First-principles data

clean (0001) surface of ruthenium in comparison with amorphous HfO$_{2}$ bearing 6.7 OH per square nanometer, initial uptake of tetrakis(tert-butoxo)hafnium after the inhibitor butylphosphonic acid (100 Pa; a full layer wherever it stays), precursor partial pressure 10 Pa / transition-state theory on optB88-vdW//r2SCAN+rVV10 (no better than guessing on published processes) (remark: r2SCAN+rVV10 missed its lab check on sticking probabilities; first steps on ideal surfaces, not a film's selectivity; one patch of a glass that a learned potential made; this approach missed its lab check on selectivity; uptake on HfO2 is rough; uptake on Ru(0001) may be too low) / log10 of the uptake rate on Ru(0001) over that on HfO2 (150 °C): -41.9 / log10 of the uptake rate on Ru(0001) over that on HfO2 (250 °C): -33.6